Simulation summary

wurtzite AlN (P63mc), Li on Al's site next to Sc on Al's site, charge 0, spin 1, about Cs symmetry, nucleus: Al with 4 N at 1.87 to 1.89 Å, 1.89 Å from the atom with the most spin, mean of 2 alike by PBEsol on HSE06 geometries -> ²⁷Al quadrupolar coupling constant 2.91 MHz, net spin within the atom's Voronoi cell 0.001 electrons
α-Al$_{2}$O$_{3}$ (R$\bar{3}$c), complex of a N dopant on an O site and a Zr dopant on an Al site (NO–ZrAl), charge +1, spin 1/2, about C1 symmetry, nucleus: Al with 5 O at 1.81 to 2.03 Å and 1 N at 1.93 Å, 1.93 Å from the atom with the most spin by DD-PBE0 on HSE06 geometries (remark: the sign means little, as η is near 1) -> ²⁷Al quadrupolar coupling constant 4.30 MHz